{"compound": "amorphous InGaZnO4 (cooled at 270 K/ps)", "system": "O atom (of a hydroxyl; neighbours Zn at 2.08 Å (which has 5 O), Zn at 2.11 Å (4 O), In at 2.19 Å (5 O); H at 0.975 Å; 0.98 Å from the defect) at interstitial H (charge +1; as a hydroxyl; nearest metals Zn at 2.5 Å, Zn at 2.5 Å, In at 2.7 Å, Ga at 3.0 Å and Ga at 3.0 Å), 1 eV broadening, energy scale calibrated to ZnO's measured peak", "method": "r²SCAN with a full core hole", "remark": "not checked against measurements; a learned potential made the glass", "σ_peak (O K-edge absorption, 1st of 3 peaks) [Mb]": 1.57, "σ_peak (O K-edge, 2nd of 3 peaks) [Mb]": 1.05, "σ_abs at the 3rd of 3 O K-edge peaks [Mb]": 0.64}